First-principles data

compound; symmetry; method; result
Hf4InC2Te; Amm2; r²SCAN; theoretical E_gap 0.00 eV
HfSnO4; I4_1/amd; HSE06; me* 0.39 m_e